At the r2SCAN level, PbZnP14 (space group Pnma, No. 62) shows a number of 3p electrons per phosphorus atom in filled states of 3.4 and a P 3p-band center vs. VBM (occupied states) of -3.92 eV.
According to r2SCAN, Sn6Rh3Ca (space group Cmcm, No. 63) has a main component V_zz of the EFG tensor at Ca of -1.12 ×10²¹ V/m², an EFG asymmetry parameter η at the Ca site of 0.33, an absolute value of eQV_zz/h at the calcium nucleus of 1.10 MHz and a maximum calcium nuclear quadrupole resonance (NQR) frequency of 0.233 MHz.
According to r2SCAN, Sc8C3S4F (space group R-3m, No. 166) has a mean imaginary part of the interband dielectric function from 800 to 2500 nm of 9.0.
According to r2SCAN, PdMoTi2 (space group Fm-3m, No. 225) has a volume-specific absorption cross-section σ_abs/V of a small sphere in H₂O (400–700 nm) of 8.8 μm²/μm³ and a volume-specific absorption cross-section σ_abs/V of a small sphere in H₂O (700–1350 nm) of 3.4 μm²/μm³.